At the LDA level, hexagonal ScRbTe2 in No. 194 (remark: doubtful) shows an average electronic part of the relative permittivity of 8.877 and a directionally averaged long-wavelength refractive index of 2.979.

At the PBEsol+DMFT level, Sr2CrO2Cl2 in I4/mmm (remark: not the ground state) shows a largest lasting magnetic moment of any d shell in the paramagnetic regime of 3.844 Bohr magnetons and a largest instantaneous d-shell magnetic moment of 3.907 Bohr magnetons.